Compound & Symmetry & Case & Theory & Remark & Result \\
\hline
manganese zinc titanium oxide (MnZnTi2O6) & R3, rhombohedral & Cd replacing Zn (CdZn), substituted fraction x = 1/4 & PBEsol+DMFT & - & largest paramagnetic-state d-shell local moment at long times 4.787 μ_B; instantaneous d-shell moment (maximum over sites) 4.809 μ_B \\
hafnium nickel germanide (HfNiGe2) & Pmn21, orthorhombic & (100) facet, 7.8 Å thick layer & PBEsol & - & surface energy 1.5 J/m2 \\
HfCu4Al & F-43m & Au substituting for Cu, 1 in 16 & r2SCAN & - & a-axis length 6.934 Å; average nearest-neighbor distance at the 6-coordinate dopant site 2.551 Å; relative change in volume per atom 2.314 % \\
Cd2HgS2Se & I-4m2 & neutral Se-on-S antisite, 30-atom cell, from the pure elements & PBEsol & - & energy of formation 0.1 eV \\
RbCaH2F & P4/mmm, tetragonal & Cs replacing Rb (CsRb), substituted fraction x = 1/6 & r2SCAN & - & a-axis length 4.504 Å; length of lattice vector c 4.492 Å; average nearest-neighbor distance at the 12-coordinate dopant site 3.215 Å; relative change in volume per atom 0.946 % \\
KCN4HO5 & Cc, monoclinic & - & r2SCAN & - & a-axis length 13.63 Å; lattice parameter b 6.119 Å; length of lattice vector c 9.479 Å \\
MgB2C2 & Pnnm, orthorhombic & (001) facet, 6.9 Å thick layer & HSE06 & - & average nearest-neighbor distance ⟨d_NN⟩ 1.621 Å; film thickness (nucleus to nucleus) 6.235 Å; shortest nearest-neighbor distance 1.395 Å \\
Yb5Cu2Cd intermetallic & Fmmm, orthorhombic & Ta replacing Yb (TaYb) (3-fold site), substituted fraction x = 1/20 & HSE06 & doubtful & electronic DOS in a window of about ±0.4 eV centered on the Fermi energy 0.573 states/eV per atom \\
rubidium scandium thallium chloride (RbScTl2Cl6) & R3, rhombohedral & - & BEEF-vdW & - & calculated largest gap near E_F 3.649 eV; calculated HOMO-LUMO energy gap ΔE_HL 3.649 eV \\
strontium iridium silicide (SrIr2Si2) & - & (100) thin film, around 8 Å in thickness, indices relative to the ordered structure's axes, outermost Ir exchanged for Ru & HSE06 & - & calculated band gap 0.0 eV \\
IrSn4 intermetallic & - & (100) thin film, thickness ≈ 13 Å, Pb substituted for the outermost Sn & PBEsol & doubtful & electronic DOS in a window of about ±0.2 eV centered on the Fermi energy 0.575 states/eV per atom \\
tungsten boride (WB2) & R-3m, rhombohedral & (11-20) facet, 4.5 Å thick layer & HSE06 & - & electronic DOS in a window of about ±0.2 eV centered on the Fermi energy 0.104 states/eV per atom \\